Computed values

HSE06 on r2SCAN geometries run on non-crystalline In–Ga–Zn oxide with [In]:[Ga]:[Zn] = 2:2:1, O atom (bonded to 2 Ga and 1 Zn at 1.82 to 1.99 Å), defect-free, melt-quenched sample 2 (remark: such values missed their lab check; a learned potential made the glass) finished: C_Q(¹⁷O) = 5.40 MHz
PW6B95-D3(BJ)//ωB97X-D3(BJ) run on the reactant complex of the gas-phase abstraction CuCl + SiCl3 → Cu + SiCl4, doublet (remark: not checked against measurements) finished: relative enthalpy at 298 K (vs. separated reactants) = -125.3 kJ mol⁻¹